Simulation summary

CaYNi₄Si₄ (P4/mmm, #123) by DFT (r2SCAN) → net magnetization 0.0 μ_B/atom
Zr₂Ta₂PbSnC₃ (P3m1, #156) by DFT (r2SCAN) → net magnetization 0.0 μ_B/atom
Ti₂₁Mo₇N₃₀ (P3̄1m, #162) by DFT (r2SCAN) (remark: the magnetic order is undecided) → net magnetization 0.0 μ_B/atom
barium cuprate (BaCuO₂) (P4₂/mmc, #131) by r²SCANh → net magnetization 0.0 μ_B/atom